Simulation summary

| Formula | Symmetry | System | Functional | Remark | Result |
|---|---|---|---|---|---|
| rhombohedral TiBaO3 | R3m, No. 160 | (10-10)-plane biaxial strain: +3% | PET-OMat-S (machine-learned potential) | - | E(ε) − E(0) 7.948 meV/atom; average of the two in-plane principal stresses (tension taken as positive) 3.002 GPa |
| rock-salt BaO | Fm-3m | -0.5% biaxial strain in the (001) plane | r2SCAN | - | E(ε) − E(0) 0.631 meV/atom; average of the two in-plane principal stresses (tension taken as positive) -0.750 GPa |
| Ga3AlN4 | P-43m | +2.4% biaxial strain in the (001) plane | PBEsol | - | E(ε) − E(0) 9.703 meV/atom; average of the two in-plane principal stresses (tension taken as positive) 5.734 GPa |
| tetragonal perovskite TiPbO3 | - | shear strain of +1.2% between the [100] and [001] directions | LDA | doubtful: it relaxed to a cell whose proportions differ from the given one's by over 8% | E(ε) − E(0) 0.335 meV/atom; τ_shear 0.781 GPa |
| CoCr2 | Fd-3m, No. 227 | (111) biaxial strain, ε_∥ = -1.5%, ε_⊥ = 0 | LDA | - | E(ε) − E(0) 9.988 meV/atom; average of the two in-plane principal stresses (tension taken as positive) -9.962 GPa |
| HgZnMgO3 | P2/m, No. 10 | -1% uniaxial strain parallel to [001] | PBEsol | - | E(ε) − E(0) 0.338 meV/atom; uniaxial tensile stress (negative in compression) -0.876 GPa |
| φ-In2Ag | - | (110)-plane biaxial strain: -3% | r²SCAN+D4+SOC | doubtful | E(ε) − E(0) 5.147 meV/atom |
| TiSrSi2O7 | Cmcm, No. 63 | +0.75% uniaxial strain parallel to [001] | r2SCAN | - | E(ε) − E(0) 0.573 meV/atom; uniaxial tensile stress (negative in compression) 1.960 GPa |
| TaKO3 | Pm-3m, No. 221 | shear strain of +1.2% between the [001] and [110] directions | PBEsol | - | E(ε) − E(0) 0.567 meV/atom; τ_shear 1.196 GPa |
| LiYCl4 | C2/m | +1% uniaxial strain along [010] | PET-OMat-S+D3(BJ) (machine-learned potential) | - | E(ε) − E(0) 0.372 meV/atom; uniaxial tensile stress (negative in compression) 0.491 GPa |
| Cs2TiF4Cl2 | C2/m | -1.6% biaxial strain in the (001) plane | PBEsol | - | E(ε) − E(0) 1.063 meV/atom; average of the two in-plane principal stresses (tension taken as positive) -0.402 GPa |
| Hf3N4 | C2/m, No. 12 | (001) biaxial strain, ε_∥ = -2.25%, ε_⊥ = 0 | LDA | - | E(ε) − E(0) 22.03 meV/atom; average of the two in-plane principal stresses (tension taken as positive) -13.11 GPa |
| GaAlBaSe4 | Ama2, No. 40 | +1.5% uniaxial strain parallel to [001] | PBEsol | - | E(ε) − E(0) 1.361 meV/atom; uniaxial tensile stress (negative in compression) 1.042 GPa |
| AuAgSr2O4 | C2/m, No. 12 | (100)-plane biaxial strain: +1% | LDA | - | E(ε) − E(0) 1.323 meV/atom; average of the two in-plane principal stresses (tension taken as positive) 1.436 GPa |
| Ga3Os | P4_2/mnm, No. 136 | (001)-plane biaxial strain: +1.2% | PET-OMat-S (machine-learned potential) | - | E(ε) − E(0) 3.079 meV/atom; average of the two in-plane principal stresses (tension taken as positive) 2.201 GPa |
| Ga4P3As | P3m1, No. 156 | (11-20)-plane biaxial strain: -0.5% | PET-MAD-S 1.6 (machine-learned potential) | - | E(ε) − E(0) 0.523 meV/atom; average of the two in-plane principal stresses (tension taken as positive) -0.825 GPa |
| BeZn3S4 | R3m | +0.8% uniaxial strain along [1-100] | r2SCAN | - | E(ε) − E(0) 0.378 meV/atom; uniaxial tensile stress (negative in compression) 0.828 GPa |
| Cu2SiS3 | Imm2 | -2.25% biaxial strain in the (010) plane, other dimensions held | PBEsol | - | E(ε) − E(0) 12.34 meV/atom; average of the two in-plane principal stresses (tension taken as positive) -5.411 GPa |
| Cu2MgSiS4 | Pmn2_1, No. 31 | (001) biaxial strain, ε_∥ = +1.5%, ε_⊥ = 0 | r2SCAN | - | E(ε) − E(0) 4.639 meV/atom; average of the two in-plane principal stresses (tension taken as positive) 2.575 GPa |
| In2ScYN4 | C2/m, No. 12 | (001)-plane biaxial strain: -2.4% | MACE-MPA-0 (machine-learned potential) | - | E(ε) − E(0) 12.09 meV/atom; average of the two in-plane principal stresses (tension taken as positive) -6.521 GPa |
| AlB2 | P6/mmm, No. 191 | -1.2% uniaxial strain parallel to [11-20] | MACE-MPA-0 (machine-learned potential) | - | E(ε) − E(0) 1.297 meV/atom; uniaxial tensile stress (negative in compression) -4.221 GPa |
| Ag2ZnSiSSe3 | Cm | -1.6% biaxial strain in the (100) plane | LDA | - | E(ε) − E(0) 3.893 meV/atom; average of the two in-plane principal stresses (tension taken as positive) -1.729 GPa |
| Mg4SeTe3 | I-42m | +0.8% biaxial strain in the (001) plane | LDA | - | E(ε) − E(0) 0.369 meV/atom; average of the two in-plane principal stresses (tension taken as positive) 0.282 GPa |
| Al3CoSc3Ge2 | P-62m, No. 189 | (10-10)-plane biaxial strain: +0.5% | SevenNet-l3i5 (machine-learned potential) | - | E(ε) − E(0) 0.425 meV/atom; average of the two in-plane principal stresses (tension taken as positive) 0.798 GPa |
| BaCuSn3 | I4mm | -1% biaxial strain in the (100) plane | MACE-MPA-0 (machine-learned potential) | - | E(ε) − E(0) 0.889 meV/atom; average of the two in-plane principal stresses (tension taken as positive) -0.526 GPa |
| tetragonal SiS2 | I-42d, No. 122 | (001)-plane biaxial strain: -0.8% | MS-PBEl | - | E(ε) − E(0) 0.338 meV/atom; average of the two in-plane principal stresses (tension taken as positive) -0.232 GPa |
| GaBNP | P3m1 | -4.5% biaxial strain in the (10-10) plane | vdW-DF-cx | - | E(ε) − E(0) 67.13 meV/atom; average of the two in-plane principal stresses (tension taken as positive) -21.41 GPa |
| CaO2 | Immm, No. 71 | (100) biaxial strain, ε_∥ = -2.25%, ε_⊥ = 0 | r2SCAN | - | E(ε) − E(0) 10.80 meV/atom; average of the two in-plane principal stresses (tension taken as positive) -5.884 GPa |
| Te2SeSO8 | Cm, No. 8 | (010) biaxial strain, ε_∥ = +3%, ε_⊥ = 0 | r2SCAN | - | E(ε) − E(0) 5.280 meV/atom; average of the two in-plane principal stresses (tension taken as positive) 1.671 GPa |
| CaGe4O9 | C2, No. 5 | (010)-plane biaxial strain: +1% | r2SCAN | - | E(ε) − E(0) 1.777 meV/atom; average of the two in-plane principal stresses (tension taken as positive) 2.332 GPa |
| PbCd2ZnSe4 | Pm | +1.2% biaxial strain in the (001) plane | PBEsol | - | E(ε) − E(0) 1.264 meV/atom; average of the two in-plane principal stresses (tension taken as positive) 0.591 GPa |
| ZrHf2CN2 | P3m1, No. 156 | -1.5% uniaxial strain parallel to [11-20] | SevenNet-l3i5 (machine-learned potential) | - | E(ε) − E(0) 2.864 meV/atom; uniaxial tensile stress (negative in compression) -5.014 GPa |